Computed values

Calculations on the initial uptake of MoCl5 with no inhibitor on clean Mo(110) vs. amorphous HfO2 with 6.7 OH/nm² (gas-phase precursor at a pressure of 10 Pa) with transition-state theory on optB88-vdW//r2SCAN+rVV10 (no better than guessing on published processes) (remark: r2SCAN+rVV10 missed its lab check on sticking probabilities; first steps on ideal surfaces, not a film's selectivity; one patch of a glass that a learned potential made; this approach missed its lab check on selectivity; uptake on HfO2 may be too high; uptake on Mo(110) may be too high) yield a log10(R_Mo(110)/R_HfO2) for uptake at 250 °C of 0.0, a log10(R_Mo(110)/R_HfO2) for uptake at 400 °C of 0.0 and a log10(R_Mo(110)/R_HfO2) for uptake at 550 °C of 0.0.